Simulation summary

Q: What does r2SCAN+U+rVV10 give for cubic Cr3NaRb4Br12 in Im-3m?
A: The field gradient Vzz (Rb) is -0.02 ×10²¹ V/m², the field gradient Vzz (Na) is 0.00 ×10²¹ V/m², the field gradient Vzz (Cr) is 2.17 ×10²¹ V/m², the field gradient's asymmetry (Cr) is 0.00, the quadrupole coupling size (Cr) is 7.86 MHz and the highest NQR line (Cr) is 3.93 MHz.

Task: estimate the r2SCAN result for LaRhSi2 in R-3m.
Answer: field gradient Vzz (Si) 0.83 ×10²¹ V/m² and field gradient's asymmetry (Si) 0.01